{"formula": "CsTbS2", "sg": "P63/mmc", "xc": "r2SCAN", "bulk modulus [GPa]": 45}